transition state for O penetration into the Rh(111) surface, the most weakly bound atom of an adsorbed layer of 5.3 O atoms/nm² (3 per cell), with the others left on the surface, between its most stable site up to 2.15 Å deep and that 2.15 to 4.3 Å deep / rev-vdW-DF2 / maximum displacement of a substrate atom due to all O atoms in the supercell: 0.27 Å / host-lattice strain energy per cell due to all O atoms: 2.34 eV
subsurface N interstitial in NiSi(111) (Ni/Si termination), axes b < a < c, the most weakly bound atom of an adsorbed layer of 5.2 N atoms/nm² (4 per cell), with the others left on the surface, most stable site 2.15 to 4.3 Å deep / rev-vdW-DF2 (remark: the layer reconstructs the surface, and other reconstructions may be lower) / maximum displacement of a substrate atom due to all N atoms in the supercell: 1.59 Å / host-lattice strain energy per cell due to all N atoms: 2.79 eV
atomic F on the stepped Mo(321) surface, F adlayer at 5.4 at./nm² (3 at./cell), energetically preferred site of the most weakly held atom, rest of the layer still on the surface / rev-vdW-DF2 / maximum displacement of a substrate atom due to all F atoms in the supercell: 0.16 Å / host-lattice strain energy per cell due to all F atoms: 0.37 eV
subsurface interstitial O under the Cu(100) surface, 1.7 O atoms/nm², most stable site up to 2.15 Å deep / rev-vdW-DF2 / maximum host-atom displacement: 0.46 Å / host deformation energy: 0.92 eV
subsurface interstitial C under the Ru(10-10) surface, 1.4 C atoms/nm², most stable site 2.15 to 4.3 Å deep / rev-vdW-DF2 / maximum host-atom displacement: 0.16 Å / host deformation energy: 0.72 eV